Simulation summary

Crystal, Symmetry, Case, measured, Theory, Remark, Result
(110)-oriented ThPaN₂ surface, "P4/mmm, no. 123", -, -, r2SCAN, -, work function 2.21 eV
LuNi4As2, P42/mnm, "(201) surface, no spin", -, r2SCAN, -, work function 4.32 eV
CuBi, "Pmma, no. 51", -, -, r2SCAN+rVV10, -, volume 21.6 Å³ per atom
Hg(NH₂)Cl, "Pmma, no. 51", -, Hg(NH2)Cl (phase not stated): density = 5.7 g/cm³ (293 K), vdW-DF3-opt2, -, density 5.55 g/cm³; energy above competing phases 130 meV/atom
TaNiTe₂, "Pmna, no. 53", -, -, r2SCAN, -, shear modulus 15 GPa; Young's modulus 40 GPa
Ga₂GeO₅, "Pnma, no. 62", -, -, HSE06, -, computed band gap 4.36 eV
Be5Al6Ge5As16, P-4, -, -, a fit to the RPA's screening (on r2SCAN's bands), -, inverse range of the screening 1.20 Å⁻¹
Na₃ScV₂O₈, "Pnnm, no. 58", -, -, GW (G₀W₀@r2SCAN), -, computed band gap 5.85 eV
(0001)-oriented LiLa₂S₃ surface, "P3̄m1, no. 164", a different cut, -, r2SCAN, -, surface energy 0.45 J/m²
KSr₁₅Ir₈Ta₈O₄₈, "R3, no. 146", -, -, r2SCAN, -, volume 12.7 Å³ per atom
HfCu6Ga2Al2Ge2, Immm, -, -, PBEsol, -, formation energy -0.20 eV per atom
(010)-oriented Ba₅P₃ surface, "Cmcm, no. 63", -, -, r2SCAN, "on (010), C next to Ba, H to P", energy of CH4's fragments side by side in r2SCAN 0.03 eV
(010)-oriented CaLa₂ZrO₆ surface, "P2₁/c, no. 14", -, -, RPBE, -, adsorption energy of H by RPBE 0.70 eV
ThPt₃, "P6₃/mmc, no. 194", -, -, r2SCAN, -, bulk modulus 189 GPa
SrMgSbCl, P63mc, -, -, HSE06, -, computed least direct gap 2.66 eV
Sr₂As₇I, "P2₁3, no. 198", -, -, r2SCAN, -, volume 28.2 Å³ per atom
(011̄2)-oriented Ag₂Ta₄O₁₁ surface, "R3̄c, no. 167", -, -, r2SCAN, -, surface energy 1.16 J/m²
(0001)-oriented Nb₂AuC surface, "P6₃/mmc, no. 194", -, -, r2SCAN, "on the Nb side of (0001), with the saddle 0.42 eV below the gas", barrier to splitting gaseous H2O in r2SCAN 0.00 eV
CsAsS₂, "C2/m, no. 12", -, -, HSE06, -, computed band gap 1.83 eV
NaPbVO₅, "C2/c, no. 15", -, -, r2SCAN+U, -, magnetic moment 0.00 μB per atom
V₂W₃O₁₄, "R3̄m, no. 166", -, -, r2SCAN+U+rVV10, -, bulk modulus 60 GPa
TlSiAsO₆, "P312, no. 149", -, -, HSE06, -, computed band gap 3.01 eV
Mg₆ScZr₅N₁₂, "P2/c, no. 13", -, -, r2SCAN, -, volume 11.4 Å³ per atom
LaMoN₃, "C2/c, no. 15", -, -, r2SCAN, -, density 5.63 g/cm³; energy above competing phases -10 meV/atom; cohesive energy 5.89 eV/atom